First-principles data

r2SCAN run on Nb3Fe3Al2 in C2/c (remark: the magnetic order is undecided) finished: net magnetic moment μ = 0.00 μB/atom
r2SCAN run on WRu2Ir in P4/mmm, (221) slab finished: surface energy per unit area = 3.12 J/m2
r2SCAN run on half-Heusler TiCoSb in F-43m, interstitial H finished: binding energy E_b of one inserted H atom = -1.30 eV, relaxation volume of one H interstitial = 3.6 Å3, net spin moment change of the simulation cell after inserting one hydrogen atom = 0.79 μ_B
r2SCAN run on Zn2SeS in I-42d, (001) surface finished: surface energy per unit area = 0.68 J/m2
r2SCAN+rVV10 run on CsZn2AlTe4 in Ima2, (100) surface finished: depth of the conduction band minimum below the vacuum level in semilocal DFT = 1.24 eV, semilocal ionisation potential IP = E_vac − E_V = 3.68 eV
r2SCAN run on ordered Ge0.5Si0.5 in R-3m, (10-14) slab finished: surface energy per unit area = 1.33 J/m2
r2SCAN+rVV10 run on TlAgCd2S4 in P2221, neutral silver vacancy (V_Ag), Ag-rich regime finished: E_form = 1.14 eV
r2SCAN run on ordered Sn0.1Si0.9 in C2/m, (150) slab finished: surface energy per unit area = 1.24 J/m2
r2SCAN+rVV10 run on ZnGa2SnAs4 in I-42m finished: theoretical band-gap energy = 0.64 eV
HSE06 run on Ca3Cd2As2Se2 in R-3m finished: theoretical smallest direct band-gap energy E_g,dir = 1.96 eV, theoretical energy gap including spin-orbit interaction = 1.83 eV
r2SCAN+rVV10 run on BaLa2O2N in P-3m1 finished: net magnetic moment μ = 0.00 μB/atom
r2SCAN run on RhIrB2 in C2/m, (001) slab (remark: on (001), O next to B, H to Rh) finished: final-state energy for H2O dissociation onto adjacent sites (r2SCAN) = -1.40 eV